| Compound | Symmetry | System | Functional | Remark | Result |
|---|---|---|---|---|---|
| YPdBC | P4/nmm, tetragonal | (1 0 0) surface plane, 5.6 Å film | PET-MAD-S 1.6 (machine-learned potential) | - | specific surface energy 1.93 J/m2 |
| CsNiI3 | P6_3/mmc, hexagonal | (10-10) surface plane, 20.5 Å film | HSE | not the ground state | EA 3.01 eV |
| CaMg2Au2 | P2/m, monoclinic | substitutional Ag on the Au site, 1 in 12 | r2SCAN+rVV10 | - | substitutional energy 0.97 eV |
| Mg2Zn3CdSe4Te2 | Cm, monoclinic | - | GGA-PBEsol | - | CBM effective mass 0.11 m0 |
| Mg2MnI6 | P-31m, trigonal | sheet, 1 layer | HISS | - | ionization potential (IP) 7.18 eV |
| LaAlGeO5 | C2/c, monoclinic | substitutional N on the O site (3-fold site), 1 in 20 | SevenNet-0 (machine-learned potential) | - | substitutional energy 5.47 eV |
| SrScPt2In | I-4m2, tetragonal | substitutional Nb on the Sc site, 1 in 5 | r²SCAN | - | electronic density of states near the Fermi level (within about 0.4 eV) 0.656 states/eV per atom |
| NbSnPb | Cc, monoclinic | - | LAK | - | electronic density of states near the Fermi level (within about 0.4 eV) 0.493 states/eV per atom |
| Sr3In4Al2 | C2/m, monoclinic | (0 1 0) surface plane, 9.7 Å film | r²SCAN | - | avg. NN distance r_NN 3.008 Å; slab thickness between the outermost nuclei 7.628 Å; minimum atomic pair distance r_min 2.744 Å |
| HfTiGe2O8 | Pm, monoclinic | substitutional S on the O site (site 7 of 8), 1 in 32 | mBEEF | doubtful: it includes the strain energy of another functional's geometry | substitutional energy 3.12 eV |
| B2 IrAl | Pm-3m | Pb substituting for Al, 6.25% Pb | r²SCAN | - | cell parameter a 3.021 Å; average distance from the dopant site to its 8 nearest neighbors 2.696 Å; per-atom volume change ΔV/V_0 2.873 % |
| MgIrZn2O6 | R3, rhombohedral | neutral Li interstitial, 40-atom cell | HSE | - | electronic density of states near the Fermi level (within about 0.4 eV) 0.338 states/eV per atom |
| TiTaMnIr | F-43m, cubic | (1 1 0) surface plane, 8.7 Å film | rMS-RPBEl | doubtful | spin polarisation near the Fermi level -15.67 %; maximum atom-resolved spin moment 0.870 Bohr magnetons |
| RuPtAl4 | R-3m, rhombohedral | substitutional Hg on the Al site (4-fold site), 1 in 16 | r²SCAN | - | electronic density of states near the Fermi level (within about 0.4 eV) 0.399 states/eV per atom |
| Bi2Sb4O8BrCl | I4/mmm, tetragonal | - | TPSS | - | harmonic mean of the directional hole effective masses 0.753 m0 |
| PuO2 | Fm-3m | N substituting for O, 1 in 16 | GGA-PBEsol | - | net spin magnetic moment per cell 31 Bohr magnetons; maximum atom-resolved spin moment 3.633 Bohr magnetons |
| MgIn2SnO6 | R3, rhombohedral | neutral vacancy on the Mg sublattice, 40-atom cell | HSE | - | computed maximum gap around the Fermi energy 2.142 eV; computed ε(lowest unoccupied) − ε(highest occupied) 0.189 eV; net spin magnetic moment per cell 2 Bohr magnetons; maximum atom-resolved spin moment 0.362 Bohr magnetons |
| Tc2P3 | - | (100) film, about 10 Å thick, with Sb for the outermost P | GGA-PBEsol | - | computed VBM–CBM gap 0.00 eV |
| Cu2CdSiSe4 | Pmn2_1, orthorhombic | substitutional Sn on the Se site (site 2 of 3), 1 in 16 | GGA-PBEsol | - | substitutional energy 2.18 eV |
| VCo3Ni3 | P6_3/m, hexagonal | (10-10) surface plane, 11.4 Å film | r²SCAN | doubtful | electronic density of states near the Fermi level (within about 0.2 eV) 0.740 states/eV per atom; spin polarisation near the Fermi level -41.60 %; maximum atom-resolved spin moment 2.109 Bohr magnetons |
| Cs2Li2ThSe4 | C2/m, monoclinic | neutral vacancy on the Se sublattice (4-fold site), 27-atom cell | GGA-PBEsol | doubtful | net spin magnetic moment per cell 0.333 Bohr magnetons; maximum atom-resolved spin moment 0.029 Bohr magnetons |
| δ-Pd2Al3 | P-3m1, trigonal | substitutional Mg on the Al site (6-fold site), 1 in 27 | HSE | - | electronic density of states near the Fermi level (within about 0.4 eV) 0.204 states/eV per atom |
| Ni5AlSeS | Cmcm, orthorhombic | - | PBEsol+DMFT | - | maximum long-time d-shell magnetic moment in the paramagnetic phase 0.082 Bohr magnetons; maximum instantaneous local moment of a d shell 1.026 Bohr magnetons; quasiparticle mass enhancement 1/Z 1.378 |
| Rb2LiCrBr6 | P-3m1, trigonal | substitutional K on the Rb site, 1 in 6 | PBEsol+DMFT | - | maximum long-time d-shell magnetic moment in the paramagnetic phase 3.162 Bohr magnetons; maximum instantaneous local moment of a d shell 3.333 Bohr magnetons |
| Sc2Co3Ga | R-3m, rhombohedral | - | GGA-PBEsol | - | cell parameter a 4.970 Å; c-axis length 11.46 Å |
| AgNCO | P2_1/m, monoclinic | substitutional Sb on the Ag site, 1 in 8 | HSE06+D3(BJ) | doubtful: it includes the strain energy of another functional's geometry | substitutional energy 1.49 eV |
| Hg2Zn3Se3Te2 | Cm, monoclinic | - | HSE | - | computed maximum gap around the Fermi energy 0.809 eV; computed ε(lowest unoccupied) − ε(highest occupied) 0.809 eV |
| V3W3N4 | P4mm, tetragonal | (1 1 0) surface plane, 6.1 Å film | HSE | - | electronic density of states near the Fermi level (within about 0.2 eV) 0.345 states/eV per atom |
| Mo3VTe8 | P-6m2 | - | r²SCAN | - | maximum atom-resolved spin moment 1.240 Bohr magnetons |
| MnCr2TeO8 | Cmmm, orthorhombic | (1 0 0) surface plane, 9.5 Å film | GGA-PBEsol | not the ground state | electronic density of states near the Fermi level (within about 0.2 eV) 0.421 states/eV per atom; spin polarisation near the Fermi level 82.01 %; maximum atom-resolved spin moment 2.528 Bohr magnetons |
| CsNbP2O8 | C2/m, monoclinic | substitutional S on the O site (site 3 of 3), 1 in 24 | HSE | - | cell parameter a 8.817 Å; b 5.292 Å; c-axis length 9.219 Å; mean separation between the doped site and its nearest neighbour (NN) 2.046 Å; per-atom volume change ΔV/V_0 2.758 % |
| TiMo2Pt | P4_2/mmc, tetragonal | - | r2SCAN+SOC | - | electronic density of states near the Fermi level (within about 0.4 eV) 1.070 states/eV per atom |